First-principles data

Compound & System & Theory & Remark & Result \\
\hline
diamond cubic Si & Fe–Zn complex (Fe$_\text{i}$–Zn$_\text{Si}$), charge -1, spin 3/2, about C3v symmetry, nucleus: Zn with 4 Si at 2.29 to 2.42 Å and 1 Fe at 2.46 Å, part of the defect, 2.46 Å from the atom with the most spin & DFT-HSE06 & - & ⁶⁷Zn quadrupolar coupling constant C$_Q$ -22.9 MHz; EFG asymmetry (V$_{xx}$ − V$_{yy}$)/V$_{zz}$ 0.00; atomic spin population (Voronoi partitioning) 0.032 electrons; s-orbital spin population in the atom's PAW sphere -0.002 electrons; atomic p spin population ρ$_p$ (PAW sphere) 0.012 electrons; d-orbital spin population in the atom's PAW sphere 0.002 electrons \\
hydrolysis of the Si–Ge bond in the SiGe cluster model SiH(GeH$_3$)(OH)-GeH$_3$ by H2O in aqueous solution & direct mechanism in pure water, no adduct, 3 extra explicit H2O & r2SCAN-D4/SMD//B3LYP-D4 & this method missed its lab check; ωB97M-V's barriers for Ge and SiGe are far above those from measured etch rates & effective activation Gibbs energy at 25 °C (maximum rise above the lowest preceding minimum, reactants included) 77.9 kJ/mol; common logarithm of the transition-state theory (TST) rate per bond per second in pure water at 25 °C -0.8 \\
gas-phase ion-pair dissociation e⁻ + AlHF → AlH⁺ + F⁻ + e⁻ & - & CCSD(T)//ωB97X-D3(BJ) & not checked against measurements & thermochemical reaction threshold ΔE(0 K) 10.22 eV \\
gaseous GeH(CF3) & name: hydrido(trifluoromethyl)germanium & B2GP-PLYP-D3(BJ)//ωB97X-D3(BJ) & not checked against measurements & vertical IE 10.02 eV; adiabatic ionization energy (AIE) 9.43 eV; vertical first electron affinity 1.58 eV; AEA 1.70 eV; E(neutral) − E(anion) at the anion's equilibrium geometry 1.78 eV \\